Simulation summary

[r²SCAN] tetragonal Ca2MgAsN in P4/mmm: colour CIELAB (L*) = 60, colour CIELAB (a*) = 1, colour CIELAB (b*) = -6, colour CIELAB (C*) = 6
[r²SCAN] tetragonal CaMg8Rh4 in I4/mmm: colour CIELAB (L*) = 79, colour CIELAB (a*) = -1, colour CIELAB (b*) = 8, colour CIELAB (C*) = 8